Simulation summary

According to DFT (r2SCAN), the point defect Ru_{Ti} in Ti (titanium) (space group P63/mmc, No. 194) has a local magnetic moment on Ru of 0 μB, a defect relaxation volume of -4.8 Å3 and a d_min(Ru-Ti) of 2.53 Å.
According to PBEsol on r²SCAN geometries, Ru on Al's site in RhAl (space group Pm-3m) has a local magnetic moment on Ru of 0.65 μB.